Calculated properties

1. gas-phase dissociation PhCOOH → Ph + HOCO, parent molecule: benzoic acid: r2SCAN-D4//ωB97X-D3(BJ) (remark: not checked against measurements) bond dissociation energy at 0 K 4.35 eV
2. gas-phase dissociation HfH(NMe2)2 → HfH(NMe2) + NMe2: r2SCAN-D4//ωB97X-D3(BJ) (remark: not checked against measurements; the spin-orbit correction may lower a closed shell slightly too much) bond dissociation energy at 0 K 4.05 eV
3. the gas-phase dissociation SiEt(OMe)2 → Si(OMe)2 + C2H5: PBE0-D3(BJ)//ωB97X-D3(BJ) (remark: not checked against measurements) bond dissociation energy at 0 K 1.61 eV
4. gas-phase dissociation SiMe3 → SiMe2 + CH3: CCSD(T)//ωB97X-D3(BJ) (remark: not checked against measurements) bond dissociation energy at 0 K 2.65 eV
5. gas-phase dissociation InMe3(NH3) → InMe2(NH3) + CH3: ωB97M-V//ωB97X-D3(BJ) (remark: not checked against measurements) bond dissociation energy at 0 K 2.86 eV
6. the gas-phase dissociation ZnCl(NMe2) → ZnCl + NMe2: CCSD(T)//ωB97X-D3(BJ) (remark: not checked against measurements) bond dissociation energy at 0 K 3.09 eV
7. gas-phase dissociation GeMe3(tBu) → GeMe3 + tBu: ωB97M-V//ωB97X-D3(BJ) (remark: not checked against measurements) bond dissociation energy at 0 K 3.08 eV
8. gas-phase SiH$_{3}$(SH) fragmentation yielding SiH$_{3}$ and SH: r2SCAN-D4//ωB97X-D3(BJ) (remark: not checked against measurements) bond dissociation energy at 0 K 3.56 eV
9. gas-phase dissociation TiCpBr → TiCp + Br: CCSD(T)//ωB97X-D3(BJ) (remark: not checked against measurements; a ground state's spin is unsure) bond dissociation energy at 0 K 4.89 eV
10. F atom loss from gaseous CHF$_{2}$I to form CHFI: ωB97M-V//ωB97X-D3(BJ) (remark: not checked against measurements) bond dissociation energy at 0 K 4.99 eV
11. the gas-phase dissociation W(NtBu)2(NMe2) → W(NtBu)(NMe2) + NtBu: r2SCAN-D4//ωB97X-D3(BJ) (remark: not checked against measurements; a ground state's spin is unsure) bond dissociation energy at 0 K 5.73 eV
12. S atom loss from gaseous MoSCl$_{2}$ to form MoCl$_{2}$: B2GP-PLYP-D3(BJ)//ωB97X-D3(BJ) (remark: not checked against measurements; spin-contaminated) bond dissociation energy at 0 K 4.76 eV
13. gas-phase dissociation PH2Ph → PH2 + Ph: PBE0-D3(BJ)//ωB97X-D3(BJ) (remark: not checked against measurements) bond dissociation energy at 0 K 3.41 eV
14. gas-phase dissociation GaBr3(PMe3) → GaBr3 + PMe3: PBE0-D3(BJ)//ωB97X-D3(BJ) (remark: not checked against measurements) bond dissociation energy at 0 K 1.64 eV
15. gas-phase dissociation AlMe2(OH2) → AlMe(OH2) + CH3: PBE0-D3(BJ)//ωB97X-D3(BJ) (remark: not checked against measurements) bond dissociation energy at 0 K 2.19 eV
16. gas-phase dissociation Ga(OiPr) → Ga + OiPr: PBE0-D3(BJ)//ωB97X-D3(BJ) (remark: not checked against measurements) bond dissociation energy at 0 K 3.98 eV
17. gas-phase dissociation Zr(NEtMe)3 → Zr(NEtMe)2 + NEtMe: ωB97M-V//ωB97X-D3(BJ) (remark: not checked against measurements; a ground state's spin is unsure; spin-contaminated) bond dissociation energy at 0 K 3.80 eV
18. O atom loss from gaseous OsOCl$_{3}$ to form OsCl$_{3}$: r2SCAN-D4//ωB97X-D3(BJ) (remark: not checked against measurements) bond dissociation energy at 0 K 5.44 eV
19. gas-phase dissociation AlCl3(NHMe2) → AlCl3 + HNMe2: ωB97M-V//ωB97X-D3(BJ) (remark: not checked against measurements) bond dissociation energy at 0 K 1.86 eV
20. gas-phase dissociation EtC≡CEt → CH3CH2CCCH2 + CH3, parent molecule: 3-hexyne: B2GP-PLYP-D3(BJ)//ωB97X-D3(BJ) (remark: not checked against measurements) bond dissociation energy at 0 K 3.21 eV
21. H atom loss from gaseous CrO$_{2}$H$_{2}$ to form CrO$_{2}$H: r2SCAN-D4//ωB97X-D3(BJ) (remark: not checked against measurements; the double hybrid and the other functionals disagree) bond dissociation energy at 0 K 2.34 eV
22. H atom loss from gaseous CHF$_{2}$CHF to form C$_{2}$HF$_{3}$, parent molecule: 1,2,2-trifluoroethyl radical: ωB97M-V//ωB97X-D3(BJ) (remark: not checked against measurements) bond dissociation energy at 0 K 1.82 eV
23. the gas-phase dissociation SnH3(vinyl) → SnH2(vinyl) + H: PBE0-D3(BJ)//ωB97X-D3(BJ) (remark: not checked against measurements) bond dissociation energy at 0 K 3.06 eV
24. gas-phase dissociation RuCpCl → RuCp + Cl: CCSD(T)//ωB97X-D3(BJ) (remark: not checked against measurements; some of this molecule's thresholds have a large triples correction) bond dissociation energy at 0 K 5.07 eV